Simulation summary

According to r2SCAN+rVV10, niobium mononitride (NbN) (space group No. 225) has a theoretical density of 8.32 g/cm³, a crystal binding energy relative to isolated atoms of 6.97 eV/atom and a density of states at the Fermi level of 0.421 per eV per atom. Experimentally, NbN (Fm-3m) has a density of 8.43 g/cm³ (B1 (NaCl)) and a cohesive energy of 7.405 eV per atom (NaCl type). At the r²SCAN level, LiAlTe2 (space group I-42d) shows a ΔE for the lowest-energy site swap of two unlike atoms of 1.35 eV. According to r2SCAN+U, the (103) surface of Ca2MnF6 (space group P42/mnm) has a surface energy σ of 0.62 J m-2. According to r2SCAN+rVV10, a CsYS₄(110) slab (space group No. 125) has a surface energy σ of 0.48 J m-2. According to r²SCAN, zinc orthostannate (Zn₂SnO₄) (space group No. 62) has an atomic volume of 14.3 Å^3/atom. According to r2SCAN+rVV10, ScAlB₄ (space group No. 191) has an atomic volume of 9.2 Å^3/atom. At the r2SCAN+rVV10 level, Ag16Hg7MnSn8Se8S24 (space group Cm) (remark: the magnetic order is undecided) shows a magnetization M of 0.08 μB per atom. According to r2SCAN+rVV10, In4Sb3P (space group I-42m) has a B_0 of 51 GPa. At the r2SCAN+rVV10 level, potassium hexabromohafnate (K₂HfBr₆) (space group No. 225) shows an atomic volume of 31.9 Å^3/atom. At the r²SCAN level, Al2SbAs (space group I-42d) shows a high-frequency dielectric constant ε_∞ (r2SCAN) of 9.37. At the revTPSS level, L12 Cu₃Al shows an atomic volume of 11.9 Å^3/atom. At the r²SCAN level, a neutral O vacancy defect in titanium(IV) carbonate (Ti(CO₃)₂) (space group No. 14) shows a change in net spin moment caused by a single vacancy of 0.00 Bohr magnetons. According to HSE, BeAl₂Te₄ (space group No. 82) has a calculated direct band gap of 2.49 eV, a bandgap calculated with spin–orbit coupling (SOC) of 2.17 eV, a theoretical density of 4.70 g/cm³ and an energy above the convex hull of competing phases of 11 meV per atom. According to r²SCAN, Mg2RhAs (space group F-43m) has an atomic volume of 16.0 Å^3/atom. At the r2SCAN+rVV10 level, Rb4OBr2 (space group I4/mmm) shows a shear modulus of 7 GPa and an E-modulus of 19 GPa. At the r2SCAN+U level, Ni₁₆Sn₁₅WO₄₈ (space group No. 146) shows a theoretical density of 6.84 g/cm³ and an energy above the convex hull of competing phases of 66 meV per atom.